Task: estimate the HSE result for a slab cut parallel to the (010) plane of TiMo₃ (t_film ≈ 9 Å, surface ∥ parent {110}_cubic, outermost Ti → Al).
Answer: work function 4.65 eV

Experiment gives V2O3 (R-3c) a work function of 4.9 eV (average for clean surface).
Task: estimate the vdW-DF-cx result for a (112̄0) slab of corundum-type vanadium sesquioxide (9.5-Å-thick slab).
Answer: work function 3.92 eV

Q: What does DFT-LDA give for a slab cut parallel to the (001) plane of Sr₂TcO₄ (thickness ≈ 13 Å, Pb substituted for the outermost Sr)?
A: The work function is 2.84 eV.

Task: estimate the AM05 result for the (010) surface of La2AlSi in P21/m (12.2 Å film).
Answer: work function 2.41 eV

Q: What does r²SCAN give for a (100) slab of orthorhombic ZrCoSi in Pnma, No. 62 (6.4-Å-thick slab)?
A: The work function is 4.62 eV.

Q: What does rev-vdW-DF2 give for a (100) slab of tetragonal Au₂Zn₂In in P4/mbm, No. 127 (7.8-Å-thick slab)?
A: The work function is 4.70 eV.

Q: What does rev-vdW-DF2 give for a (100) slab of monoclinic ZrTi₄Ir in C2/m, No. 12 (12.1-Å-thick slab)?
A: The work function is 3.45 eV.

Task: estimate the DFT-LDA result for the (110) surface of ZrRuIrAl in F-43m (8.8 Å film).
Answer: work function 4.56 eV